Relaxed structures from a DFT study of Li on Sb's site in BiSbTe3 (P2/m)

They can include metastable forms and reference structures, such as a clean host or a free molecule. Learned potentials proposed many of the starting structures, and made any amorphous part.

A periodic cell (10 Bi, 1 Li, 9 Sb and 30 Te atoms, charge -2), relaxed in r2SCAN+rVV10:
50
Lattice="-7.5259 8.6777 0.0044 5.0161 4.3389 10.3884 2.5098 8.6777 -10.3928" pbc="T T T"
Sb 1.26 10.886 -8.387
Bi -2.538 13.051 -8.361
Te 0.096 8.66 -6.687
Te 0.086 13.01 -6.727
Te 3.721 10.862 -6.609
Te -3.782 15.19 -6.615
Te -1.194 6.535 -3.77
Te -1.193 15.163 -3.775
Te 2.415 8.676 -3.665
Te -1.226 10.824 -3.744
Te -5.1 13.022 -3.683
Te 2.398 13.01 -3.619
Bi -2.457 8.715 -2.059
Li 1.243 10.804 -2.068
Bi -2.459 12.938 -2.078
Bi 4.96 13.002 -2.052
Bi -2.549 17.315 -2.062
Sb 1.308 6.561 -2.045
Sb -6.295 10.842 -1.983
Sb 1.27 15.117 -2.038
Te -0.008 4.334 0.018
Te -3.772 6.507 0.017
Te 3.754 6.501 0.002
Te -7.521 8.684 0.004
Te 0.003 8.695 0.007
Te -3.758 10.85 0
Te 3.786 10.852 0.01
Te 0.03 12.992 0.01
Te 3.775 15.188 -0.009
Te -0.007 17.359 0.024
Sb -1.219 6.558 1.948
Sb -1.202 10.841 1.947
Bi 2.512 4.357 2.037
Bi -5.05 8.677 2.042
Bi 2.533 8.673 2.02
Sb 6.253 10.834 1.952
Bi 2.515 13.023 2.033
Sb -1.194 15.151 1.95
Te 1.228 6.525 3.746
Te -2.405 8.669 3.666
Te 5.114 8.673 3.674
Te 1.221 10.846 3.749
Te -2.4 12.993 3.669
Te 1.19 15.176 3.744
Te 3.796 6.516 6.634
Te -3.752 10.83 6.63
Te -0.084 8.699 6.721
Te -0.116 13.025 6.731
Bi 2.536 8.688 8.362
Sb -1.295 10.839 8.419

A periodic cell (10 Bi, 1 Li, 9 Sb and 30 Te atoms), relaxed in r2SCAN+rVV10:
50
Lattice="-7.5259 8.6777 0.0044 5.0161 4.3389 10.3884 2.5098 8.6777 -10.3928" pbc="T T T"
Sb 1.258 10.831 -8.311
Bi -2.46 13.037 -8.347
Te 0.113 8.684 -6.675
Te 0.124 12.958 -6.655
Te -3.751 15.225 -6.597
Te -1.183 6.515 -3.767
Te -1.236 10.851 -3.692
Te -5.151 13.019 -3.691
Te -1.237 15.218 -3.74
Te 2.449 9.51 -3.628
Te 2.448 12.34 -3.642
Bi -2.449 8.702 -2.064
Bi 5.028 12.906 -2.083
Bi -2.547 12.977 -2.099
Bi -2.545 17.456 -2.066
Sb -6.293 10.763 -2.049
Sb 1.156 6.391 -1.891
Sb 1.113 15.247 -1.852
Li 0.915 10.862 -1.642
Te 0.049 4.396 -0.129
Te 0.066 17.29 -0.092
Te -3.718 6.44 -0.011
Te 3.768 6.577 -0.022
Te -0.011 8.66 0.044
Te -3.76 10.845 -0.033
Te -0.006 13.028 0.037
Te 3.785 15.176 -0.041
Te 3.806 10.863 0.087
Bi 2.548 4.38 1.939
Bi -5.017 8.63 1.939
Sb -1.2 6.568 1.981
Bi 2.524 8.671 2.048
Sb -1.253 10.825 2.003
Sb 6.224 10.896 2.045
Bi 2.412 13.034 2.006
Sb -1.232 15.169 1.997
Te 1.317 2.159 3.606
Te -2.403 8.654 3.671
Te 5.102 8.698 3.715
Te -2.432 13.006 3.664
Te 1.226 6.464 3.768
Te 1.213 10.87 3.767
Te 1.176 15.199 3.752
Te 3.77 6.454 6.571
Te -3.601 10.845 6.613
Te -0.12 8.656 6.677
Te -0.055 13.014 6.664
Bi 2.444 8.614 8.278
Sb -1.189 10.874 8.376
Te -2.49 12.979 10.357

A periodic cell (10 Bi, 1 Li, 9 Sb and 30 Te atoms, charge -2), relaxed in r2SCAN+rVV10:
50
Lattice="-7.5259 8.6777 0.0044 5.0161 4.3389 10.3884 2.5098 8.6777 -10.3928" pbc="T T T"
Sb 1.262 10.891 -8.398
Bi -2.531 13.058 -8.357
Te 0.103 8.66 -6.703
Te 0.094 13.005 -6.731
Te 3.727 10.87 -6.62
Te -3.768 15.194 -6.607
Te -1.193 6.538 -3.782
Te -1.262 10.829 -3.777
Te -1.193 15.174 -3.782
Te 2.419 8.678 -3.688
Te -5.094 13.027 -3.694
Te 2.413 13.03 -3.647
Li 1.162 10.826 -2.254
Sb 1.308 6.562 -2.063
Bi -2.461 8.712 -2.065
Bi -2.464 12.948 -2.081
Bi 4.963 13.008 -2.054
Bi -2.545 17.322 -2.075
Sb -6.289 10.844 -1.992
Sb 1.268 15.125 -2.047
Te 0 4.335 0.006
Te -3.768 6.511 0.01
Te 3.756 6.506 -0.016
Te -7.513 8.687 -0.009
Te 0.007 8.686 -0.001
Te -3.75 10.851 -0.01
Te 3.816 10.854 0.013
Te 0.044 12.984 -0.012
Te 3.778 15.192 -0.018
Te -0.003 17.362 0.013
Sb -1.213 6.562 1.926
Sb -1.197 10.844 1.933
Sb 6.253 10.838 1.934
Sb -1.185 15.15 1.924
Bi 2.521 4.358 2.025
Bi -5.047 8.676 2.043
Bi 2.544 8.676 2.016
Bi 2.523 13.027 2.02
Te 1.241 6.526 3.733
Te -2.39 8.67 3.654
Te 5.129 8.668 3.658
Te 1.228 10.848 3.736
Te -2.391 12.995 3.654
Te 1.185 15.178 3.73
Te 3.803 6.516 6.628
Te -3.752 10.84 6.626
Te -0.08 8.704 6.713
Te -0.113 13.024 6.724
Bi 2.539 8.69 8.352
Sb -1.292 10.843 8.409

A periodic cell (20 Bi, 1 Li, 19 Sb and 60 Te atoms, charge -2), relaxed in r2SCAN+rVV10:
100
Lattice="10.0357 4.3389 -10.3972 -2.5098 13.0166 10.3928 12.5419 4.3389 10.384" pbc="T T T"
Te 7.601 4.345 -6.707
Te 11.217 6.506 -6.634
Te 6.358 6.508 -3.756
Te 13.847 6.492 -3.794
Te 9.962 4.355 -3.653
Te 9.952 8.657 -3.669
Bi 5.085 4.403 -2.096
Li 8.765 6.496 -2.087
Bi 12.486 8.669 -2.084
Sb 8.813 10.771 -2.057
Sb 16.275 6.501 -2.006
Te 3.766 2.17 -0.003
Te 7.549 4.364 -0.008
Te 3.771 6.506 -0.014
Te 11.275 6.499 -0.013
Te 7.547 8.635 -0.025
Te 15.056 8.673 -0.025
Te 11.292 10.843 -0.041
Te 7.524 13.026 -0.013
Sb 6.31 6.509 1.939
Sb 13.772 6.508 1.921
Sb 6.312 10.798 1.921
Bi 2.509 4.333 2.025
Bi 10.03 4.349 1.992
Bi 17.533 8.649 2.019
Bi 2.514 8.67 2.014
Bi 10.028 8.668 1.977
Sb 21.329 10.818 1.982
Sb 13.818 10.851 1.976
Bi 10.026 13.019 2.009
Bi 17.552 13.004 2.016
Sb 6.296 15.147 1.983
Sb 13.811 15.217 1.965
Bi 10.046 17.365 2.015
Te 5.102 4.348 3.67
Te 1.195 6.519 3.749
Te 8.716 6.514 3.735
Te 16.241 6.508 3.738
Te 5.105 8.68 3.666
Te 12.611 8.675 3.656
Te 8.716 10.837 3.718
Te 16.22 10.85 3.738
Te 5.097 13.009 3.666
Te 12.614 13.01 3.67
Te 20.146 13.01 3.687
Te 8.723 15.174 3.734
Te 16.232 15.189 3.742
Te 12.621 17.353 3.672
Te 3.839 6.499 6.623
Te 11.367 6.499 6.618
Te 11.363 10.835 6.62
Te 3.843 10.857 6.621
Te 3.858 15.205 6.602
Te 11.367 15.175 6.623
Te 18.897 15.155 6.587
Te 7.45 4.325 6.686
Te -0.067 8.68 6.683
Te 7.454 8.673 6.687
Te 14.988 8.67 6.686
Te 7.462 13.006 6.681
Te 14.984 13.013 6.686
Te 14.983 17.345 6.681
Bi 10.05 4.33 8.349
Bi 2.522 8.679 8.344
Bi 10.051 13.02 8.342
Bi 17.62 12.955 8.29
Sb 6.303 15.256 8.323
Bi 17.585 17.326 8.342
Bi 9.99 17.358 8.312
Sb 6.249 6.5 8.394
Sb 13.8 6.505 8.389
Bi 10.045 8.669 8.355
Sb -1.26 10.831 8.394
Sb 13.796 10.838 8.378
Sb 6.268 10.861 8.387
Bi 2.542 13.046 8.35
Sb 13.793 15.179 8.382
Te 12.545 4.34 10.369
Te 8.785 6.503 10.376
Te 5.022 8.672 10.37
Te 12.549 8.676 10.375
Te 8.784 10.842 10.383
Te 1.263 10.854 10.366
Te 5.016 13.004 10.4
Te 12.547 13.014 10.377
Te 8.793 15.182 10.384
Te 16.312 15.186 10.369
Te 12.546 17.351 10.379
Te 16.306 19.519 10.357
Sb 3.804 15.239 12.315
Sb 11.31 10.839 12.377
Bi 7.515 13.021 12.409
Sb 11.309 15.198 12.362
Bi 15.048 17.349 12.393
Te 10.115 13.02 14.073
Te 6.2 15.196 14.13
Te 13.74 15.19 14.136
Te 10.112 17.366 14.063
Te 8.857 15.171 17.008
Te 12.486 17.355 17.078

A periodic cell (20 Bi, 1 Li, 19 Sb and 60 Te atoms, charge -2), relaxed in r2SCAN+rVV10:
100
Lattice="10.0357 4.3389 -10.3972 -2.5098 13.0166 10.3928 12.5419 4.3389 10.384" pbc="T T T"
Te 7.597 4.327 -6.715
Te 11.225 6.497 -6.647
Te 6.331 6.516 -3.755
Te 13.842 6.506 -3.782
Te 9.954 4.358 -3.66
Te 9.949 8.669 -3.658
Li 8.72 6.503 -2.183
Bi 5.073 4.399 -2.089
Bi 12.485 8.669 -2.074
Sb 16.268 6.505 -2.002
Sb 8.8 10.775 -2.05
Te 3.764 2.172 -0.004
Te 7.548 4.364 -0.009
Te 3.764 6.505 -0.01
Te 11.284 6.499 -0.005
Te 7.548 8.641 -0.027
Te 15.057 8.674 -0.019
Te 11.283 10.846 -0.039
Te 7.528 13.023 -0.012
Sb 6.309 6.509 1.937
Sb 13.767 6.506 1.919
Sb 6.305 10.799 1.923
Bi 2.503 4.333 2.022
Bi 10.032 4.348 1.996
Bi 17.531 8.646 2.02
Bi 2.509 8.678 2.01
Bi 10.026 8.672 1.977
Sb 13.812 10.847 1.972
Sb 21.33 10.818 1.98
Bi 10.02 13.021 2.011
Bi 17.548 13.007 2.009
Sb 6.289 15.144 1.981
Sb 13.81 15.216 1.964
Bi 10.041 17.362 2.016
Te 12.605 8.66 3.65
Te 5.098 4.332 3.654
Te 1.2 6.514 3.733
Te 8.719 6.506 3.726
Te 16.246 6.494 3.731
Te 5.099 8.661 3.653
Te 8.714 10.828 3.71
Te 16.218 10.836 3.721
Te 5.098 12.994 3.659
Te 12.607 12.998 3.658
Te 20.135 12.999 3.668
Te 8.715 15.163 3.728
Te 16.234 15.174 3.729
Te 12.612 17.342 3.653
Te 3.827 6.508 6.634
Te 11.364 6.517 6.631
Te 11.356 10.849 6.633
Te 3.835 10.869 6.633
Te 3.854 15.219 6.611
Te 11.358 15.188 6.634
Te 18.888 15.17 6.602
Te 7.451 4.342 6.699
Te -0.068 8.689 6.701
Te 7.457 8.695 6.704
Te 14.988 8.689 6.695
Te 7.465 13.027 6.69
Te 14.976 13.027 6.697
Te 14.978 17.357 6.7
Bi 10.05 13.02 8.345
Bi 17.604 12.961 8.3
Sb 6.301 15.263 8.327
Bi 17.577 17.325 8.35
Bi 9.989 17.358 8.319
Bi 10.046 4.335 8.354
Sb 6.242 6.504 8.396
Sb 13.797 6.511 8.393
Bi 2.519 8.68 8.35
Bi 10.043 8.672 8.358
Sb -1.263 10.837 8.398
Sb 13.788 10.844 8.386
Sb 6.265 10.867 8.39
Bi 2.537 13.048 8.355
Sb 13.785 15.181 8.395
Te 12.539 4.339 10.373
Te 8.785 6.506 10.378
Te 5.019 8.674 10.373
Te 12.544 8.675 10.378
Te 8.783 10.843 10.382
Te 1.259 10.857 10.371
Te 5.018 13.012 10.394
Te 12.541 13.013 10.379
Te 8.79 15.18 10.387
Te 16.309 15.186 10.372
Te 12.543 17.354 10.379
Te 16.301 19.52 10.361
Sb 3.803 15.237 12.309
Sb 11.309 10.842 12.37
Bi 7.511 13.015 12.405
Sb 11.312 15.197 12.363
Bi 15.046 17.348 12.393
Te 10.104 13.006 14.058
Te 6.204 15.187 14.112
Te 13.742 15.179 14.126
Te 10.106 17.35 14.054
Te 8.848 15.185 17.025
Te 12.489 17.375 17.088

A periodic cell (10 Bi, 1 Li, 9 Sb and 30 Te atoms, charge -1, net moment 1 μB), relaxed in HSE06:
50
Lattice="-7.5259 8.6777 0.0044 5.0161 4.3389 10.3884 2.5098 8.6777 -10.3928" pbc="T T T"
Sb 1.262 10.905 -8.381
Bi -2.534 13.066 -8.365
Te 0.093 8.67 -6.704
Te 0.094 13.006 -6.728
Te 3.716 10.864 -6.642
Te -3.781 15.191 -6.637
Te -1.17 6.533 -3.768
Te -1.17 15.173 -3.762
Te -1.235 10.831 -3.74
Te -5.089 13.018 -3.676
Te 2.44 8.648 -3.641
Te 2.427 13.036 -3.612
Sb 1.311 6.531 -2.071
Bi -2.44 8.718 -2.079
Li 1.227 10.805 -2.143
Bi -2.442 12.931 -2.091
Sb 1.279 15.117 -2.054
Bi -2.532 17.317 -2.073
Sb -6.285 10.823 -1.993
Bi 4.966 13.005 -2.042
Te -0.01 4.314 0.02
Te -3.771 6.509 0.015
Te 3.747 6.506 -0.016
Te -7.507 8.689 0.004
Te -0.003 8.694 -0.001
Te -3.74 10.85 -0.01
Te 3.808 10.864 0.016
Te 0.042 13.006 -0.016
Te 3.783 15.198 -0.012
Te -0.001 17.377 0.033
Sb -1.213 6.576 1.934
Sb -1.2 10.85 1.932
Sb -1.189 15.15 1.928
Bi 2.512 4.365 2.022
Bi -5.058 8.679 2.034
Bi 2.529 8.68 1.996
Sb 6.25 10.84 1.953
Bi 2.522 13.021 2.027
Te -2.389 8.688 3.632
Te 5.114 8.669 3.641
Te -2.399 13.005 3.639
Te 1.231 6.533 3.705
Te 1.211 10.845 3.717
Te 1.16 15.172 3.698
Te -3.737 10.842 6.649
Te 3.824 6.523 6.661
Te -0.075 8.709 6.73
Te -0.106 13.013 6.736
Bi 2.545 8.688 8.361
Sb -1.29 10.834 8.412

A periodic cell (10 Bi, 1 Li, 9 Sb and 30 Te atoms, charge -1, net moment 1 μB), relaxed in DD-RSH-CAM:
50
Lattice="-7.5259 8.6777 0.0044 5.0161 4.3389 10.3884 2.5098 8.6777 -10.3928" pbc="T T T"
Sb 1.264 10.9 -8.377
Bi -2.533 13.063 -8.354
Te 0.097 8.668 -6.677
Te 0.096 13.008 -6.706
Te 3.72 10.865 -6.61
Te -3.779 15.191 -6.608
Te -1.175 6.531 -3.799
Te -1.229 10.83 -3.772
Te -1.177 15.175 -3.795
Te 2.428 8.664 -3.664
Te -5.09 13.018 -3.702
Te 2.417 13.027 -3.634
Sb 1.308 6.535 -2.074
Bi -2.443 8.716 -2.088
Li 1.224 10.808 -2.147
Bi -2.442 12.935 -2.1
Bi 4.966 13.005 -2.052
Sb 1.276 15.119 -2.059
Bi -2.533 17.319 -2.082
Sb -6.287 10.827 -1.997
Te -0.008 4.317 0.018
Te -3.769 6.511 0.013
Te 3.75 6.504 -0.017
Te -7.509 8.69 0.003
Te 0.002 8.697 -0.003
Te -3.74 10.85 -0.011
Te 3.805 10.863 0.016
Te 0.047 13.002 -0.017
Te 3.781 15.199 -0.013
Te 0 17.373 0.03
Sb -1.211 6.572 1.939
Sb -1.199 10.848 1.937
Sb -1.188 15.147 1.933
Bi 2.513 4.364 2.032
Bi -5.054 8.68 2.045
Bi 2.53 8.679 2.008
Sb 6.253 10.838 1.957
Bi 2.523 13.022 2.037
Te 1.235 6.532 3.738
Te -2.389 8.683 3.657
Te 5.118 8.665 3.666
Te 1.216 10.844 3.748
Te -2.397 13.002 3.665
Te 1.164 15.173 3.73
Te 3.817 6.523 6.629
Te -3.742 10.843 6.616
Te -0.075 8.711 6.706
Te -0.106 13.015 6.713
Bi 2.543 8.688 8.351
Sb -1.292 10.836 8.408

A periodic cell (10 Bi, 1 Li, 9 Sb and 30 Te atoms, charge -2), relaxed in HSE06 with forces of up to 0.10 eV/Å left:
50
Lattice="-7.5259 8.6777 0.0044 5.0161 4.3389 10.3884 2.5098 8.6777 -10.3928" pbc="T T T"
Sb 1.264 10.896 -8.405
Bi -2.539 13.062 -8.383
Te 0.087 8.666 -6.751
Te 0.092 13.002 -6.767
Te 3.712 10.865 -6.674
Te -3.795 15.191 -6.667
Te -1.177 6.531 -3.715
Te -1.227 10.824 -3.69
Te -1.176 15.158 -3.721
Te 2.434 8.651 -3.608
Te -5.099 13.018 -3.63
Te 2.411 13.027 -3.572
Li 1.238 10.804 -2.068
Bi -2.454 12.927 -2.058
Sb 1.308 6.55 -2.034
Bi -2.452 8.718 -2.042
Sb -6.299 10.832 -1.963
Bi 4.961 13.002 -2.027
Sb 1.268 15.111 -2.023
Bi -2.545 17.311 -2.046
Te -0.012 4.323 0.026
Te -3.774 6.507 0.023
Te 3.748 6.508 0.002
Te -7.515 8.679 0.007
Te -0.004 8.698 0.008
Te 3.788 10.85 0.011
Te -3.757 10.85 0.002
Te 0.026 12.994 0.011
Te 3.779 15.187 -0.006
Te -0.012 17.366 0.034
Sb -1.217 6.568 1.927
Sb -1.203 10.849 1.93
Sb 6.249 10.84 1.934
Sb -1.187 15.152 1.931
Bi 2.51 4.36 2.014
Bi -5.058 8.675 2.023
Bi 2.531 8.677 2
Bi 2.513 13.023 2.011
Te -2.396 8.672 3.615
Te 5.113 8.679 3.618
Te -2.404 13.004 3.622
Te 1.213 6.529 3.69
Te 1.198 10.853 3.693
Te 1.173 15.177 3.688
Te 3.816 6.516 6.691
Te -3.736 10.828 6.689
Te -0.086 8.693 6.772
Te -0.122 13.018 6.783
Bi 2.54 8.688 8.386
Sb -1.298 10.83 8.439

A periodic cell (10 Bi, 1 Li, 9 Sb and 30 Te atoms, charge -1, atomic moments summing to 0.6 μB), relaxed in HSE06 with forces of up to 0.12 eV/Å left:
50
Lattice="-7.5259 8.6777 0.0044 5.0161 4.3389 10.3884 2.5098 8.6777 -10.3928" pbc="T T T"
Sb 1.263 10.905 -8.388
Bi -2.535 13.066 -8.374
Te 0.096 8.668 -6.721
Te 3.711 10.865 -6.658
Te 0.095 13.003 -6.744
Te -3.786 15.192 -6.651
Te -1.161 6.534 -3.755
Te -1.241 10.83 -3.73
Te -5.094 13.016 -3.66
Te -1.163 15.172 -3.75
Te 2.44 8.635 -3.627
Te 2.427 13.045 -3.602
Sb 1.311 6.527 -2.061
Bi -2.442 8.717 -2.073
Li 1.226 10.804 -2.138
Bi -2.443 12.931 -2.084
Bi -2.531 17.316 -2.066
Sb -6.287 10.822 -1.983
Bi 4.967 13.008 -2.034
Sb 1.279 15.116 -2.047
Te -0.009 4.311 0.021
Te -3.77 6.51 0.016
Te 3.747 6.505 -0.015
Te -7.507 8.688 0.005
Te -0.007 8.691 0.001
Te -3.739 10.85 -0.011
Te 3.814 10.864 0.019
Te 0.04 13.012 -0.012
Te 3.784 15.2 -0.013
Te -0.002 17.377 0.032
Sb -1.214 6.573 1.926
Sb -1.199 10.85 1.924
Sb 6.253 10.839 1.946
Sb -1.19 15.153 1.924
Bi 2.514 4.364 2.014
Bi -5.057 8.678 2.027
Bi 2.53 8.679 1.99
Bi 2.522 13.023 2.02
Te -2.383 8.688 3.614
Te 5.12 8.673 3.628
Te -2.393 13.005 3.623
Te 1.224 6.532 3.69
Te 1.205 10.847 3.7
Te 1.153 15.174 3.685
Te 3.83 6.524 6.676
Te -0.082 8.71 6.747
Te -3.731 10.842 6.665
Te -0.113 13.015 6.752
Bi 2.545 8.69 8.368
Sb -1.291 10.835 8.421

A periodic cell (10 Bi, 1 Li, 9 Sb and 30 Te atoms), relaxed in HSE06:
50
Lattice="-7.5259 8.6777 0.0044 5.0161 4.3389 10.3884 2.5098 8.6777 -10.3928" pbc="T T T"
Bi -2.442 13.033 -8.366
Sb 1.255 10.83 -8.315
Te 0.127 8.689 -6.731
Te 0.13 12.938 -6.694
Te -3.737 15.207 -6.669
Te -1.182 6.497 -3.72
Te -1.239 10.848 -3.659
Te -5.165 12.996 -3.654
Te -1.235 15.229 -3.681
Te 2.485 9.532 -3.622
Te 2.483 12.302 -3.629
Bi -2.449 8.697 -2.051
Bi 5.032 12.897 -2.057
Bi -2.559 12.968 -2.087
Sb -6.299 10.748 -2.036
Bi -2.544 17.469 -2.04
Sb 1.137 6.344 -1.879
Sb 1.096 15.286 -1.821
Li 0.908 10.858 -1.643
Te 0.051 4.407 -0.128
Te 0.073 17.278 -0.083
Te -3.723 6.442 0.002
Te 3.762 6.575 -0.011
Te -0.021 8.648 0.049
Te -3.755 10.845 -0.03
Te -0.004 13.041 0.038
Te 3.783 15.173 -0.042
Te 3.834 10.868 0.097
Bi 2.551 4.374 1.932
Bi -5.033 8.643 1.931
Sb -1.198 6.592 1.973
Bi 2.535 8.675 2.018
Sb -1.25 10.827 1.991
Sb 6.218 10.907 2.03
Bi 2.39 13.038 1.977
Sb -1.24 15.165 1.994
Te 1.28 2.168 3.591
Te -2.389 8.668 3.633
Te -2.423 13.004 3.628
Te 1.232 6.49 3.7
Te 5.114 8.713 3.671
Te 1.2 10.876 3.718
Te 1.159 15.191 3.703
Te 3.782 6.446 6.624
Te -0.133 8.68 6.715
Te -3.588 10.844 6.669
Te -0.072 13.012 6.702
Bi 2.424 8.607 8.301
Sb -1.187 10.88 8.392
Te -2.476 12.98 10.358

A periodic cell (BiSbTe3), relaxed in DD-RSH-CAM:
{"group": "P-1", "cell": {"a": 11.487, "b": 12.325, "c": 13.77, "alpha": 70.12, "beta": 69.12, "gamma": 89.98}, "sites": [["Bi", "2i", 0.0406, 0.5634, 0.2432], ["Bi", "2i", 0.1595, 0.2365, 0.9568], ["Bi", "2i", 0.2405, 0.3635, 0.4432], ["Bi", "2i", 0.3594, 0.0365, 0.1568], ["Bi", "2i", 0.4406, 0.1635, 0.6432], ["Sb", "2i", 0.0367, 0.0637, 0.747], ["Sb", "2i", 0.1633, 0.7362, 0.453], ["Sb", "2i", 0.2367, 0.8637, 0.947], ["Sb", "2i", 0.3633, 0.5362, 0.653], ["Sb", "2i", 0.4367, 0.6638, 0.1471], ["Te", "1a", 0, 0, 0], ["Te", "1g", 0, 0.5, 0.5], ["Te", "2i", 0.06, 0.1412, 0.5094], ["Te", "2i", 0.0777, 0.6457, 0.9963], ["Te", "2i", 0.1223, 0.1542, 0.2036], ["Te", "2i", 0.14, 0.6588, 0.6906], ["Te", "2i", 0.2, 0.8, 0.2], ["Te", "2i", 0.2, 0.3, 0.7], ["Te", "2i", 0.26, 0.9411, 0.7094], ["Te", "2i", 0.2777, 0.4457, 0.1964], ["Te", "2i", 0.3222, 0.9542, 0.4037], ["Te", "2i", 0.34, 0.4588, 0.8906], ["Te", "2i", 0.4, 0.6, 0.4], ["Te", "2i", 0.4, 0.1, 0.9], ["Te", "2i", 0.4601, 0.7412, 0.9094], ["Te", "2i", 0.4777, 0.2458, 0.3963]]}

A periodic cell (10 Bi, 1 Li, 9 Sb and 30 Te atoms, charge -2), relaxed in DD-RSH-CAM:
50
Lattice="-7.5259 8.6777 0.0044 5.0161 4.3389 10.3884 2.5098 8.6777 -10.3928" pbc="T T T"
Sb 1.265 10.899 -8.406
Bi -2.539 13.061 -8.38
Te 0.108 13.001 -6.765
Te 0.106 8.665 -6.747
Te 3.699 10.867 -6.659
Te -3.806 15.193 -6.653
Te -1.165 6.532 -3.729
Te -1.22 10.823 -3.707
Te -1.166 15.159 -3.733
Te 2.414 8.651 -3.607
Te -5.116 13.022 -3.63
Te 2.395 13.031 -3.572
Li 1.234 10.805 -2.069
Bi -2.457 12.928 -2.06
Sb 1.307 6.551 -2.034
Bi -2.456 8.716 -2.045
Sb -6.298 10.832 -1.961
Bi 4.963 13.003 -2.029
Sb 1.267 15.111 -2.025
Bi -2.545 17.312 -2.046
Te -0.012 4.326 0.025
Te -3.774 6.508 0.021
Te 3.749 6.505 0
Te -7.517 8.68 0.005
Te -0.002 8.698 0.01
Te -3.756 10.849 0.002
Te 3.792 10.85 0.012
Te 0.028 12.99 0.012
Te 3.779 15.187 -0.007
Te -0.014 17.364 0.033
Sb -1.215 6.566 1.927
Sb -1.202 10.849 1.929
Sb 6.253 10.84 1.933
Sb -1.186 15.153 1.93
Bi 2.51 4.358 2.017
Bi -5.058 8.675 2.024
Bi 2.534 8.675 2.004
Bi 2.516 13.024 2.018
Te -2.382 8.669 3.613
Te 5.131 8.68 3.618
Te -2.386 13.001 3.621
Te 1.202 6.53 3.702
Te 1.186 10.852 3.707
Te 1.158 15.178 3.701
Te 3.83 6.511 6.679
Te -3.725 10.827 6.674
Te -0.105 8.694 6.769
Te -0.138 13.019 6.784
Bi 2.538 8.688 8.383
Sb -1.3 10.829 8.441

A periodic cell (10 Bi, 1 Li, 9 Sb and 30 Te atoms, charge -1, atomic moments summing to 0.8 μB), relaxed in DD-RSH-CAM:
50
Lattice="-7.5259 8.6777 0.0044 5.0161 4.3389 10.3884 2.5098 8.6777 -10.3928" pbc="T T T"
Sb 1.264 10.907 -8.391
Bi -2.532 13.066 -8.372
Te 0.115 8.669 -6.721
Te 0.112 13.001 -6.745
Te 3.698 10.866 -6.647
Te -3.797 15.194 -6.639
Te -1.149 6.533 -3.764
Te -1.153 15.172 -3.76
Te -1.233 10.829 -3.748
Te -5.11 13.019 -3.658
Te 2.421 8.636 -3.625
Te 2.411 13.049 -3.599
Sb 1.312 6.528 -2.063
Bi -2.446 8.717 -2.074
Li 1.22 10.804 -2.139
Bi -2.445 12.931 -2.086
Bi -2.529 17.317 -2.068
Sb -6.287 10.822 -1.982
Bi 4.97 13.009 -2.037
Sb 1.278 15.117 -2.048
Te -0.009 4.313 0.021
Te -3.769 6.512 0.013
Te 3.748 6.504 -0.019
Te -7.509 8.688 0.003
Te -0.005 8.691 0.003
Te -3.738 10.849 -0.011
Te 3.818 10.864 0.019
Te 0.041 13.011 -0.011
Te 3.784 15.197 -0.013
Te -0.004 17.378 0.033
Sb -1.214 6.573 1.927
Sb -1.198 10.849 1.923
Sb 6.256 10.839 1.948
Sb -1.19 15.154 1.924
Bi 2.515 4.364 2.016
Bi -5.056 8.678 2.027
Bi 2.531 8.677 1.995
Bi 2.526 13.022 2.025
Te -2.369 8.686 3.612
Te 5.134 8.673 3.628
Te -2.376 13.003 3.621
Te 1.212 6.532 3.702
Te 1.193 10.846 3.712
Te 1.141 15.174 3.693
Te 3.843 6.521 6.665
Te -0.097 8.712 6.748
Te -3.721 10.841 6.652
Te -0.128 13.014 6.756
Bi 2.543 8.689 8.367
Sb -1.293 10.834 8.423

A periodic cell (10 Bi, 1 Li, 9 Sb and 30 Te atoms), relaxed in DD-RSH-CAM:
50
Lattice="-7.5259 8.6777 0.0044 5.0161 4.3389 10.3884 2.5098 8.6777 -10.3928" pbc="T T T"
Bi -2.447 13.031 -8.367
Sb 1.261 10.829 -8.306
Te 0.138 8.688 -6.729
Te 0.14 12.932 -6.691
Te -3.741 15.21 -6.651
Te -1.167 6.499 -3.731
Te -1.238 10.848 -3.675
Te -5.179 12.994 -3.653
Te -1.221 15.226 -3.692
Te 2.47 9.531 -3.622
Te 2.464 12.314 -3.633
Bi -2.448 8.694 -2.052
Bi 5.027 12.902 -2.062
Bi -2.557 12.971 -2.088
Sb -6.304 10.747 -2.036
Bi -2.547 17.462 -2.045
Sb 1.137 6.337 -1.877
Sb 1.096 15.289 -1.816
Li 0.901 10.86 -1.647
Te 0.052 4.406 -0.132
Te 0.071 17.275 -0.088
Te -3.721 6.445 0.001
Te 3.762 6.571 -0.013
Te -3.756 10.843 -0.031
Te -0.006 13.042 0.036
Te 3.786 15.176 -0.039
Te -0.02 8.647 0.05
Te 3.837 10.867 0.103
Bi 2.546 4.372 1.93
Bi -5.033 8.642 1.931
Sb -1.194 6.59 1.973
Bi 2.532 8.674 2.023
Sb -1.246 10.828 1.991
Sb 6.223 10.913 2.034
Bi 2.394 13.039 1.98
Sb -1.235 15.165 1.992
Te 1.275 2.165 3.604
Te -2.373 8.666 3.627
Te -2.41 13.002 3.623
Te 1.222 6.488 3.713
Te 5.13 8.715 3.671
Te 1.194 10.877 3.73
Te 1.148 15.193 3.712
Te 3.788 6.447 6.61
Te -0.147 8.685 6.717
Te -3.581 10.845 6.661
Te -0.084 13.012 6.707
Bi 2.427 8.611 8.299
Sb -1.194 10.88 8.395
Te -2.478 12.98 10.355
